DFT results

crystal, symmetry, method, result
tetragonal Ba2ScPd4Sn3, P-4m2, DFT (r2SCAN), electric field gradient (EFG) Vzz at barium nuclei 3.15 ×10²¹ V/m²; η of the EFG at Ba 1; magnitude of the Ba quadrupole coupling constant 18.0 MHz; highest Ba NQR frequency 10.4 MHz; electric field gradient (EFG) Vzz at scandium nuclei 4.07 ×10²¹ V/m²; η of the EFG at Sc 0.00
C16H12Cl4N2, P21/c, r2SCAN+rVV10, electric field gradient (EFG) Vzz at nitrogen nuclei -9.93 ×10²¹ V/m²; η of the EFG at N 0.17; magnitude of the N quadrupole coupling constant 4.91 MHz; highest N NQR frequency 3.88 MHz
tetragonal Ca2PdZn3Ga4, P-4m2, DFT (r2SCAN), electric field gradient (EFG) Vzz at calcium nuclei 0.62 ×10²¹ V/m²; η of the EFG at Ca 0.68; magnitude of the Ca quadrupole coupling constant 0.611 MHz; highest Ca NQR frequency 0.125 MHz
TlPbVO5, C2/c, DFT (r2SCAN), electric field gradient (EFG) Vzz at thallium nuclei -48.1 ×10²¹ V/m²; η of the EFG at Tl 0.26; electric field gradient (EFG) Vzz at lead nuclei -28.9 ×10²¹ V/m²; η of the EFG at Pb 0.96; electric field gradient (EFG) Vzz at vanadium nuclei 1.13 ×10²¹ V/m²; η of the EFG at V 0.16